Computed values

an O vacancy near the interface of amorphous Y2O3 on amorphous SiO2, 1.3 Å into the amorphous SiO2 from interface 1, at a site bonded to 2 Si + 1 Y by HSE06 hybrid DFT (remark: one site in one model) → net spin moment (charge state 0) 0.00 μB, shortest distance across the vacancy, Si-Si (charge state 0) 2.52 Å
gas-phase dissociation Al(EtCp)Me → AlMe + EtCp by CCSD(T)//ωB97X-D3(BJ) (remark: not checked against measurements) → bond dissociation energy at 0 K 1.93 eV
reaction Ti(CH3)2Cp2(g) + Si2H6(g) → TiSi2(s) + 2 CpH(g) + 1/2 C2H4(g) + 2 H2(g) + CH4(g) by optB88-vdW//rev-vdW-DF2 (remark: this method missed its lab check, putting depositions too far uphill) → electronic reaction energy 0.01 eV, reaction free energy with each gas at 1 bar (200 °C) -2.13 eV, reaction free energy with each gas at 1 bar (300 °C) -2.56 eV, reaction free energy with each gas at 1 bar (400 °C) -2.98 eV
β-ZrF$_4$(100) with one extra ZrF$_4$ unit, reaction ZrBr* + 3 F* → ZrF3Br(g) at the added Zr atom (originally bonded to 6 F), simulation cell with a 1.54 nm² cross-section parallel to the surface by ωB97M-V//r2SCAN+rVV10 (remark: not checked against measurements) → desorption energy of the etch product 1.95 eV
the reaction SiFCH3* → SiCH3* + F* on Co/Si-terminated CoSi2(110) by RPBE//rev-vdW-DF2 (remark: not checked against measurements) → reaction energy (each species adsorbed separately) -0.23 eV
SiO2 on 4H-SiC(11-20), Si atom (bonded to 4 O at 1.61 to 1.62 Å; 3.6 Å from the defect's centre; 3.3 Å into the amorphous SiO2 from the other interface) at interstitial C (charge 0; 4.7 Å into the amorphous SiO2 from the interface) in a stack by PBEsol ΔSCF on HSE06 geometries (remark: atoms' shifts narrowly missed their lab check; one small model of the interface; the frozen core made Si's shifts 12% too large in test molecules; includes this model's interface dipole) → core-level Si 2p binding-energy shift (relative to the mean line inside the 4H-SiC without the defect) 2.36 eV, initial-state part of the Si 2p shift (relative to the mean line inside the 4H-SiC without the defect) 0.95 eV, final-state (screening) part of the Si 2p shift (relative to the mean line inside the 4H-SiC without the defect) 1.41 eV
amorphous Ga-Zn oxide (Ga:Zn = 2:1), O atom (bonded to 3 Ga; to 2 Ga and 1 Zn without the defect; 3.12 Å from the defect) at an O vacancy (charge +2; the missing O was bonded to 2 Ga and 1 Zn; nearest metals Ga at 2.3 Å, Ga at 2.5 Å, Ga at 2.6 Å, Zn at 3.1 Å and Ga at 3.4 Å) by HSE06 on r2SCAN geometries (remark: such values missed their lab check; a learned potential made the glass) → quadrupole coupling C_Q of ¹⁷O 4.04 MHz
polar orthorhombic (Pca21) HfO2 with Sr on 3.12% of the cation sites, compensating vacancies on 1.56% of the O sites and uncompensated vacancies on 3.12% of the O sites, stress-free, one quasi-random Hf31SrO61 cell by HSE06 on r2SCAN+rVV10 geometries (remark: not checked against measurements) → calculated band gap (counting any defect levels) 2.4 eV
a-Al$_2$O$_3$/a-InGaZnO$_4$ stack, Al atom (bonded to 3 O at 1.72 to 1.87 Å and 1 N at 1.82 Å; bonded to the added N; 2.0 Å into the amorphous Al2O3 from the interface) at an O vacancy with added N (charge -1; 1.8 Å into the amorphous Al2O3 from the interface) in a stack by r2SCAN ΔSCF on HSE06 geometries (remark: atoms' shifts narrowly missed their lab check; one small model of the interface; the frozen core made Al's shifts 12% off in test molecules) → core-level Al 2p binding-energy shift (relative to the same atom without the defect) -1.08 eV
amorphous In-Ga-O with In:Ga = 1:2, O atom (bonded to 1 In and 2 Ga; to 2 In and 2 Ga without the defect; 2.91 Å from the defect) at an O vacancy holding one H (charge -1; as H on metal; the missing O was bonded to 2 In and 1 Ga; nearest metals Ga at 1.6 Å, In at 2.4 Å, In at 2.5 Å, Ga at 3.2 Å and Ga at 3.4 Å) by LAK on r2SCAN geometries (remark: such values missed their lab check; a learned potential made the glass; metals trap two of the electrons, and in HSE06 such forms are almost never as stable as charge +1; includes a lasting rearrangement of the glass) → quadrupole coupling C_Q of ¹⁷O 6.04 MHz
As substituting for Si at the metastable form of the coincidence interface of C54 TiSi2(001) with N-terminated wurtzite AlN(000-1), one solute atom per 0.79 nm², matched at 4:9 surface cells, rotated by 0.1°, AlN strained by 2.5% and 1.9%, with a the shortest axis and c the longest by r2SCAN meta-GGA (remark: not checked against measurements; an idealized interface, with no sites tried inside the AlN; the clean interface may be only metastable) → segregation energy from a substitutional site in bulk TiSi2 (negative if bound) (most stable site) -0.18 eV
amorphous HfO$_2$ surface model (OH coverage = 6.7 nm⁻²), band of the Hf-O stretch of OH bonded to Hf and Mo (mixed with the skeletal bend at Mo bonded to Cl and four O; Hf-O stretch of O bonded to Hf and Mo; one mode per cell) at the reacting site after the step O-H* + MoO2Cl2 → O-MoO2Cl* + HCl, cell covering 1.2 square nanometres by DFT (PBEsol) (remark: one small patch, and a learned potential made the glass; the product may have lower forms) → mean length of the stretching bonds 2.266 Å
reactant complex (RC) of the protolysis Ta(CH$_3$)$_2$(NH$_2$)Cl$_2$(g) + NH$_3$(g) → Ta(CH$_3$)(NH$_2$)$_2$Cl$_2$(g) + CH$_4$(g), multiplicity = 1 by r2SCAN-D4//ωB97X-D3(BJ) (remark: not checked against measurements) → enthalpy at 298 K relative to the separated reactants -61.9 kJ/mol
TS3 (aqueous Si–N cleavage by HF$_2$⁻, SiF$_3$-NHCH$_3$ cluster model of SiCN), 3 further explicit waters, etchant at 1 mol/L, associative path; at this point: Si-F forms by B3LYP-D4/C-PCM → Si-N distance (bond to the leaving group) 1.915 Å, magnitude of the imaginary frequency 67 cm-1, Si-F distance (forming bond) 3.086 Å, angle between the forming bond and the bond to the leaving group 88 degrees
InF$_3$(01-12) facet, ligand transfer F* + HI → I* + HF, which hands I to a top In atom (originally bonded to 6 F), simulation cell with a 1.17 nm² cross-section parallel to the surface by HSE06-D3(BJ)//r2SCAN+rVV10 (remark: not checked against measurements) → energy of the most strongly bound state found (relative to the separated reactants) -1.90 eV, reaction energy (from the most strongly bound state found to the separated products) 1.08 eV
wurtzite GaN [P6$_3$mc], complex of substitutional Mn on the Ga site and substitutional As on the N site, charge -1, spin 5/2, about C3v symmetry, nucleus: Ga with 4 N at 1.90 to 1.96 Å, 3.23 Å from the atom with the most spin, mean of 6 alike by HSE06 hybrid DFT → quadrupole coupling eQVzz/h of ⁶⁹Ga -15.8 MHz, field-gradient asymmetry η 0.37, net spin on the atom (in its Voronoi cell) 0.009 electrons, net s spin on the atom (in its PAW sphere) 0.003 electrons, net p spin on the atom (in its PAW sphere) 0.003 electrons, net d spin on the atom (in its PAW sphere) 0.002 electrons
HF-mediated oxidation of the Si-H linkage of cluster SiH$_2$(GeH$_3$)-H (SiGe model) by H$_2$O$_2$ in H2O, nonconcerted oxidation, 3 additional explicit H₂O, 1 M preformed etchant complex by PBE0-D3(BJ)/SMD//B3LYP-D4 (remark: this method missed its lab check) → Gibbs energy barrier at 25 °C (largest rise from the reactants or any minimum reached first) 125.4 kJ/mol, log10 of the Eyring rate per bond in s⁻¹ (25 °C, 1 mol/L of preassociated etchant) -9.2
monoclinic P21/c Hf$_{0.5}$Zr$_{0.5}$O$_2$ with 6.25% cation-site K doping and 4.69% of O sites vacant for charge compensation, relaxed lattice parameters and positions (zero stress), one Hf$_{15}$Zr$_{15}$K$_2$O$_{61}$ SQS, no configurational averaging by DFT (PBEsol) (remark: not checked against measurements; a more distorted form of the stress-free polar phase is lower) → energy relative to the polar Pca21 phase -41.4 meV per formula unit
α-quartz SiO$_2$(0001) (9.7 geminal silanols per nm²) with 9.7 OH per nm² replaced by Cl, one impact of a neutral 50 eV Ar atom, impinging along the normal, aimed 0.1 Å from the highest Si, with the line 1.31 Å from an Cl atom 1.5 Å over the top and 0.10 Å from an Si atom in the top level, surface at 0 K, depths below the host's highest atom (above it negative) by r2SCAN molecular dynamics (remark: one trajectory, not a mean) → distance from the projectile to its nearest atom (at 0.8 fs) 3.66 Å, distance from the projectile to its nearest atom (at 5 fs) 3.06 Å, distance from the projectile to its nearest atom (at 9.2 fs) 2.50 Å, distance from the projectile to its nearest atom (at 13.4 fs) 2.01 Å, distance from the projectile to its nearest atom (at 17.8 fs) 1.74 Å, distance from the projectile to its nearest atom (at 23.7 fs) 1.80 Å
P migration (inward) at tetragonal WSi$_2$(112) (Si termination), 1.2 × 10¹⁴ P atoms/cm², from the preferred adsorption site to the preferred site up to 2.15 Å below the surface by r2SCAN+rVV10 + harmonic transition-state theory on rescaled rev-vdW-DF2 geometries and vibrations (remark: not checked against measurements; rough, as the saddle is mainly a motion of other atoms; the saddle leads to a state with a displaced host atom) → log10 of the rate constant in s⁻¹ (200 °C) -42.5, log10 of the rate constant in s⁻¹ (300 °C) -32.9, log10 of the rate constant in s⁻¹ (400 °C) -26.1
α-Al2O3 [R-3c], Te on O's site, net spin 0 μB at charge 0 and 1 μB at charge -1 by HSE06 hybrid DFT (remark: one charge is never the lowest (negative U); one vibration describes it poorly; from an extrapolated curve; such values missed their lab check) → Huang Rhys factor (charge -1, from the geometry of charge 0) 80
O dangling bond (backed by one Si) with added H near the interface of amorphous SiO2 on monolayer MoS2, 0.5 Å into the a-SiO$_2$ from interface 1 by HSE06+D3(BJ) (remark: one site in one model; includes a wider rearrangement of the stack; the defect moves or rebonds away from this site; a lower structure may be missing; this method missed its lab check) → binding energy (positive if bound) relative to a free H atom (charge 0 before and after) 5.17 eV, binding energy (positive if bound) relative to a free H atom (Fermi level at the VBM of monolayer MoS2) 3.92 eV
amorphous In-Ga-Zn-O (In:Ga:Zn = 3:2:1), O atom (bonded to 3 In and 1 Zn; 3.91 Å from the defect) at an O vacancy holding two H (charge +2; as one H on metal and a hydroxyl; the missing O was bonded to 3 In and 1 Ga; nearest metals In at 2.1 Å, In at 2.2 Å, Ga at 2.4 Å, In at 2.4 Å and Ga at 3.7 Å) by HSE06 on r2SCAN geometries (remark: such values missed their lab check; a learned potential made the glass) → quadrupole coupling C_Q of ¹⁷O 2.94 MHz
amorphous In-Ga oxide (In:Ga = 3:1), In atom (with a share of the trapped electrons; neighbours O at 2.04, 2.10, 2.12, 2.24 and 2.37 Å; nearest metal Ga at 3.12 Å; 2.25 Å from the defect) at an O vacancy (charge 0; the missing O was bonded to 2 In and 2 Ga; nearest metals Ga at 1.7 Å, In at 2.3 Å, Ga at 2.4 Å, In at 2.5 Å and Ga at 3.5 Å) by r2SCAN meta-GGA (remark: a learned potential made the glass; the structure isn't a minimum in HSE06; it may ionize in a larger cell) → gain of s electrons in the atom's sphere (relative to the same atom without the defect) 0.06
the gas-phase abstraction Pt(acac)2 + NH2 → Pt(CH3C(O)CHC(CH2)O)(acac) + NH3, acac: acetylacetonate by ωB97X-D3(BJ) → activation entropy at 298 K and 1 bar (from separated reactants, doublet path) -130.0 J/(mol K), zero-point contribution to the activation enthalpy (from separated reactants, doublet path) -1.8 kJ/mol
COOH(ads) → CO$_2$(ads) + H(ads) on Al-terminated D023-ZrAl$_3$(110) by rev-vdW-DF2 (remark: this method missed its lab check) → activation barrier from the adsorbed reactant 1.23 eV
zinc blende Zn$_{0.67}$Mg$_{0.33}$O doped with Sc on 4.17% of cation sites, charge-compensated by cation vacancies on 2.08% of cation sites, relaxed lattice parameters and positions (zero stress), one Zn$_{29}$Mg$_{16}$Sc$_2$O$_{48}$ SQS, no configurational averaging by r2SCAN+rVV10 → mean Bader charge of Zn 1.26 e, mean Bader charge of Mg 1.73 e, mean Bader charge of Sc 2.01 e, mean Bader charge of O -1.43 e
(110) face of bare molybdenum, ordered monolayer of the sulfonic acid C10H5F17O3S (R-SO3H → RSO3* + ½ H2, R = 1H,1H,2H,2H-perfluorodecyl), areal density 2.86 nm⁻², 1-molecule supercell by optB88-vdW on rev-vdW-DF2 geometries (remark: this kind of calculation missed its lab check; such changes were mostly too negative; noisy by about 0.05 eV) → change in work function on coating -1.55 eV
antipolar Pbca phase of Hf$_{0.5}$Zr$_{0.5}$O$_2$ with 3.12% cation-site Al and 1.56% anion-site H substitution, relaxed lattice parameters and positions (zero stress), one Zr$_{16}$Hf$_{15}$AlO$_{63}$H SQS, no configurational averaging by r2SCAN+rVV10 → mean Bader charge of Al 2.60 e, mean Bader charge of Hf 2.73 e, mean Bader charge of Zr 2.68 e, mean Bader charge of H -0.62 e, mean Bader charge of O -1.36 e
(110) face of bare niobium, ordered monolayer of the thiol C4H10S (R-SH → RS* + ½ H2, R = butyl), areal density 5.21 nm⁻², 2-molecule supercell by rev-vdW-DF2 (remark: not checked against measurements) → reaction energy per molecule (from the uncoated surface and the gas, negative if favourable) -2.82 eV, reaction energy per area (from the uncoated surface and the gas, negative if favourable) -14.7 eV/nm², work function of the uncoated surface 4.71 eV
NH$_2$/H-terminated Si(100)-(2×1) (one of each per dimer, all NH$_2$ on the same side of the dimer row), band of the twist of NH2 bonded to Hf and Si (one mode per cell) at the reacting site after the step N-H* + HfCl4 → N-HfCl3* + HCl, cell covering 1.2 square nanometres by r2SCAN+rVV10 (remark: not checked against measurements; the product may have lower forms) → infrared intensity (per cell, field normal to the surface) 0.0 km/mol
AlH2(N(CH3)2) adsorbed on Al/Cu-terminated η2-CuAl(001) (axes b < c < a) by rev-vdW-DF2 → zero-point energy change on adsorption 0.07 eV, net Bader charge on the adsorbate -0.53 e, work function change on adsorption (one adsorbate per 1.23 nm²) -0.17 eV, highest harmonic wavenumber of the adsorbate 3011 cm-1